## the reaction Ru(CH3)Cl3* + H* → RuCl3* + CH4* on Al/Ru-terminated RuAl(110)
rev-vdW-DF2 results
remark: the saddle is only one stage's, and another may be higher; DFT didn't follow the whole path
Ru-C distance in the transition state (breaking bond): 2.16 Å
C-H distance in the transition state (forming bond): 1.49 Å
magnitude of the transition state's imaginary frequency (rigid slab): 357 cm-1
net Bader charge on the adsorbate in the transition state: -1.31 e
zero-point correction to the forward barrier: 0.01 eV